Simulation summary

According to PBEsol+D3, a neutral Al-on-Sb antisite in Al3PAsSb in P3m1 (24-atom cell, from the pure elements) (remark: doubtful: it includes the strain energy of another functional's geometry) has a defect formation energy of 1.82 eV. At the DFT-PBE level, the (001) surface of C49 HfSi2 in Cmcm (5.5 Å film) shows a density of states within about 0.2 eV of the Fermi level of 0.428 states/eV per atom. According to MACE-MPA-0+D3(BJ) (machine-learned potential), As substituting for O in LiCuAg6O4 in C2 (1 in 8) has a substitution energy of 1.62 eV. At the PET-OMAD-S (machine-learned potential) level, monoclinic Sn₂VSSe₅ in Cm (remark: doubtful: it includes the strain energy of another functional's geometry) shows an energy of formation of -0.44 eV/atom. According to DFT-PBEsol, an O-for-N substitution in hexagonal Ba₆N₂SbBi in P-6m2 (on 1 of 6 sublattice sites) (remark: doubtful: it includes the strain energy of another functional's geometry) has a substitution energy of -3.35 eV. At the r2SCAN+D3(BJ)-ATM level, triclinic ordered NbBr₁.₅Cl₂.₅ in P1 shows an energy of mixing from NbCl4 and NbBr4 in the C2/m structure of 13.02 meV/atom. According to AM05, a neutral Zn-site vacancy (site 3 of 3) in monoclinic ordered ZnS₀.₆Te₀.₄ in C2 (40-atom cell, μ_i = μ_i(pure element)) (remark: doubtful: it includes the strain energy of another functional's geometry) has a defect formation energy of 2.25 eV. At the revPBE level, an As-for-Bi substitution (site 1 of 2) in rhombohedral Bi₂SnInAu₂ in R3m (12.5% As-doped) shows a density of states within about 0.4 eV of the Fermi level of 0.441 states/eV per atom. According to DFT-PBEsol, the (1 0 1) surface plane of tetragonal Ni₂B in I4/mcm (film 4.8 angstroms in thickness) has a density of states within about 0.2 eV of the Fermi level of 0.514 states/eV per atom. According to DFT-PBEsol, a B-for-C substitution in trigonal PtK₂C₂ in P-3m1 (16.7% B-doped) has a computed widest gap near the Fermi level of 0.716 eV and a computed gap between filled and empty levels of 0.000 eV. At the DFT-PBEsol level, the (0 1 0) surface plane of orthorhombic Sn₈AuPd in C222 (film 17.3 angstroms in thickness) shows a surface energy of 0.48 J/m2. At the PBEsol+D3 level, the (1 1 0) surface plane of AlAs (film 8.1 angstroms in thickness) (remark: doubtful: it includes the strain energy of another functional's geometry) shows a surface energy of 0.98 J/m2. According to HSEsol, an In-for-Si substitution (site 2 of 2) in monoclinic ordered Sn₀.₅GeSi₁.₅N₄ in C2 (on 1 of 6 sublattice sites) has a computed widest gap near the Fermi level of 1.958 eV, a computed gap between filled and empty levels of 1.091 eV, a net spin moment of the cell of 1 μB and a largest spin moment on one atom of 0.425 μB. According to DFT-r2SCAN, a neutral Sr-site vacancy in tetragonal Al₄Sr in I4/mmm (supercell of 25 atoms) has a density of states within about 0.4 eV of the Fermi level of 0.256 states/eV per atom. According to HSEsol, a (11-20) film of Y2ScAlO6 (about 8 Å thick, with Se for the outermost O) has a computed band gap of 3.72 eV. According to PET-OMAD-S (machine-learned potential), tetragonal ordered RuGa₀.₅Al₀.₅ in P4/mmm has a shear modulus (Hill average) of 94.93 GPa, a Young's modulus (Hill average) of 247.0 GPa, an elastic constant C11 of 299.1 GPa, an elastic constant C12 of 160.3 GPa, an elastic constant C13 of 161.4 GPa and an elastic constant C33 of 297.3 GPa. According to RPBE, TiTaNi2Al4 in Pmm2 has a volume of 15.0 Å³/atom. At the DFT-PBEsol level, the (0 0 1) surface plane of Si (hydrogen-terminated film, 8.2 Å thick) shows a distance between the film's outermost nuclei other than H of 6.733 Å and a shortest distance between two atoms other than H of 2.339 Å. At the PBE0 level, S substituting for N (site 1 of 6) in ScGaAlN3 in P3m1 (5.56% S) shows a computed widest gap near the Fermi level of 3.458 eV and a computed gap between filled and empty levels of 0.000 eV. According to TPSS, the (0 0 1) surface plane of orthorhombic TiO₂ in Pnma (film 4.5 angstroms in thickness) (remark: doubtful: it includes the strain energy of another functional's geometry) has a surface energy of 0.69 J/m2. In the lab, TiO2 (rutile, P42/mnm) shows a mean surface energy of 2.2 J/m² (calorimetry). According to PBE+D3(BJ), the (0 1 0) surface plane of monoclinic ordered Al₀.₇₅Ga₀.₂₅P in Cm (film 5.8 angstroms in thickness) (remark: doubtful: it includes the strain energy of another functional's geometry) has a surface energy of 1.11 J/m2. At the PET-OMat-S (machine-learned potential) level, La3Pb7 in Cmmm shows a volume of 31.2 Å³/atom. According to DFT-PBEsol, the (0 0 1) surface plane of tetragonal Al₃Ru₂ in I4/mmm (film 21.4 angstroms in thickness) (remark: doubtful) has a density of states within about 0.2 eV of the Fermi level of 0.230 states/eV per atom. According to SevenNet-l3i5 (machine-learned potential), tetragonal RbO₃ in I4/mcm has an energy of formation of -0.64 eV/atom.